reconstructed clean monoclinic HfO₂(001) after replacing O with S at a density of 8.5 per nm², recoil ejection of Hf from the surface, kick along the outward normal to the Hf atom, which has 2 Hf-O and 4 Hf-S bonds to the surface and lies 1.38 Å below the highest atom, 1.06 nm² cell at 0 K, one trajectory after a recoil of 14.1 eV, the departing fragment being the kicked atoms with any ligands that hung on them, less any that have broken away by r2SCAN molecular dynamics (remark: may be off, as the trajectory didn't conserve energy well) => out-of-plane kinetic energy of the departing fragment at 123.25 fs 4.16 eV, out-of-plane kinetic energy of the departing fragment at 153.25 fs 1.30 eV, out-of-plane kinetic energy of the departing fragment at 204.25 fs 0.53 eV, out-of-plane kinetic energy of the departing fragment at 303.25 fs 0.23 eV
initially bare monoclinic ZrO2(-111), then modified (O replaced by 2 Br: 5.3 per nm²), recoil ejection of ZrBr2 from the surface, kick along the outward normal to the group ZrBr2 as a whole, which has 2 Zr-O and 2 Zr-Br bonds to the surface and whose Zr lies 1.93 Å below the highest atom, 1.33 nm² cell at 0 K, one trajectory after a recoil of 12.04 eV, the departing fragment being the kicked atoms with any ligands that hung on them, less any that have broken away by r2SCAN molecular dynamics (remark: may be off, as the trajectory didn't conserve energy well) => out-of-plane kinetic energy of the departing fragment at 167.42 fs 2.60 eV, out-of-plane kinetic energy of the departing fragment at 202.58 fs 2.05 eV, out-of-plane kinetic energy of the departing fragment at 245.78 fs 1.54 eV, out-of-plane kinetic energy of the departing fragment at 292.1 fs 1.40 eV